Simulation summary

Compound & Functional & Remark & Result \\
\hline
film of orthorhombic SrZrO$_{3}$(010) on monoclinic Al$_{2}$O$_{3}$(100) & r²SCAN+rVV10 & - & W$_{sep}$ 2.01 J m-2; smallest cross-interface atomic separation 1.93 Å; interface dipole potential -1.25 eV \\
film of hexagonal V$_{2}$AlC(0001) on cubic Rb$_{3}$AuO(110) & r²SCAN+rVV10 & this method failed a lab check: work of separation & W$_{sep}$ 0.49 J m-2 \\
GaAsP (31.25% P)/AlAs interface, pseudomorphic on GaAs(001) & HSE06 + spin-orbit coupling & - & conduction band offset (AlAs relative to GaAs$_{0.6875}$P$_{0.3125}$) -0.080 eV; valence band offset (GaAs$_{0.6875}$P$_{0.3125}$ relative to AlAs) 0.502 eV; calculated band gap E$_{g}$ of GaAs$_{0.6875}$P$_{0.3125}$ 1.550 eV; calculated band gap E$_{g}$ of AlAs 1.971 eV \\
BeTe(001) contacted by VIr$_{3}$ & r²SCAN with HSE06 band edges & this method failed its lab check & barrier height Φ$_{Bn}$ 1.94 eV; barrier height Φ$_{Bp}$ 0.47 eV \\
P6/mmm MgB2(10-10) on I-42m Zr3GeO8(101) & r²SCAN+rVV10 & this method failed a lab check: work of separation & W$_{sep}$ 2.24 J m-2 \\
Pt(111) on a ZrO2-terminated BaZrO$_{3}$(001) substrate & r²SCAN+rVV10 with HSE06 band edges & - & barrier height Φ$_{Bn}$ 2.24 eV \\
R-3 CaSnF6(01-12) on I-42d AgAlS2(110) & r²SCAN+rVV10 with HSE06 band edges & - & valence band offset (CaSnF$_{6}$ relative to AgAlS$_{2}$) -5.20 eV; conduction band offset (CaSnF$_{6}$ relative to AgAlS$_{2}$) -0.42 eV \\
amorphous Hf$_{0.7}$Si$_{0.3}$O$_{1.71}$N$_{0.19}$ on 4H-SiC & r²SCAN with hybrid band edges & a learned potential made the glass & VBO (barrier for holes) 1.775 eV \\
single-layer Bi$_{2}$Te$_{3}$ supported on Ti(10$\bar{1}$0) & r²SCAN+rVV10 & the sheet didn't stay whole & rigid work of separation 4.447 J m-2; interlayer spacing at the contact 1.559 Å; contact work function 3.957 eV; vacuum-level shift ΔE$_{vac}$ upon sheet adsorption 0.641 eV \\
P6/mmm NbAu2(10-11) on P41212 SiO2(100) & r²SCAN+rVV10 with HSE06 band edges & this method failed a lab check: a barrier's change between two metals on one substrate & barrier height Φ$_{Bn}$ 3.31 eV; barrier height Φ$_{Bp}$ 4.25 eV \\
film of D0a Cu$_{3}$Al(001) on rhombohedral B(10$\bar{1}$1) & r²SCAN+rVV10 & this method failed a lab check: work of separation & W$_{sep}$ 3.45 J m-2 \\
Tb on CdSe(10-10) & r2SCAN & - & interfacial energy -3.11 J m-2 \\
loellingite FeAs$_{2}$(010) covered by hexagonal Nb$_{3}$Te$_{4}$(10$\bar{1}$0) & r²SCAN+rVV10 with HSE06 band edges & this method failed a lab check: a barrier's change between two metals on one substrate & barrier height Φ$_{Bn}$ 0.41 eV; barrier height Φ$_{Bp}$ 0.91 eV \\
film of CaCu5-type ThIr$_{5}$(0001) on rhombohedral ZnTiO$_{3}$(0001) & r²SCAN+rVV10 & - & smallest cross-interface atomic separation 2.44 Å; interface dipole potential 0.57 eV \\
cubic Mg$_{3}$P$_{2}$(100) on t-ZrO$_{2}$(001) & r²SCAN+rVV10 with HSE06 band edges & - & valence band offset (Mg$_{3}$P$_{2}$ relative to ZrO$_{2}$) 3.38 eV; conduction band offset (Mg$_{3}$P$_{2}$ relative to ZrO$_{2}$) -0.08 eV \\
film of orthorhombic Y$_{3}$TaO$_{7}$(010) on cubic SrN$_{2}$O$_{6}$(100) & r²SCAN+rVV10 & - & W$_{sep}$ 0.66 J m-2; smallest cross-interface atomic separation 2.27 Å; interface dipole potential 0.26 eV \\